La3GaO6 [Cmc2_1], neutral lanthanum-site vacancy (VLa), La-rich by r2SCAN → defect formation energy 12.52 eV
Fe6Ga2Al [C2/m], neutral iron-site vacancy (VFe) by r2SCAN → change of the net moment by a vacancy -2.95 μB
CaNiAl2 [Cmcm] by r2SCAN → computed band gap 0.00 eV
Ti4MnRu3 [P4/mmm] by r2SCAN (remark: the magnetic order is undecided) → net moment 0.14 μB per atom
LaAu4Zn2 [I4/mmm] by r2SCAN → energy of formation -0.57 eV per atom
CuZn3InS5 [P1], (010) surface by r2SCAN → surface energy 0.46 J/m²
Zn2PN3 [Cmc21], (010) surface by r2SCAN → surface energy 1.59 J/m²
Pb23CdO24 [Amm2] by HSE06+D3 → energy of formation -1.03 eV per atom
(100) La3PI3 surface [I4_132] by r2SCAN → work function 2.64 eV
Na4FeO4 [P-1] by HSE06 → computed least direct gap 2.51 eV
Ca11Mg(O2)6F12 [P1] by r2SCAN → bulk modulus 93 GPa
Ti3Pt7 [C2/m], interstitial phosphorus (P_i) by r2SCAN → binding energy of one added P atom -2.05 eV, volume that one added P atom takes up 19.7 Å³, change of the cell's net moment with one P atom added 1.91 μB